Q: What does transition-state theory on r2SCAN+rVV10 give for Si/Cu(100) (single adatom) (remark: this method missed its lab check on barriers; the prefactor is assumed, and may be tenfold off)?
A: The single-path rate of place exchange between adatom and surface atom at 25 °C is 61 s⁻¹, the single-path rate of place exchange between adatom and surface atom at 100 °C is 10000 s⁻¹, the single-path rate of place exchange between adatom and surface atom at 250 °C is 3.5e+06 s⁻¹ and the single-path rate of place exchange between adatom and surface atom at 400 °C is 9e+07 s⁻¹.